Simulation summary

monoclinic YPt₃B (yttrium platinum boride) (P2₁/m, No. 11) by r²SCAN => mean interband ε2 from 800 to 2500 nm 35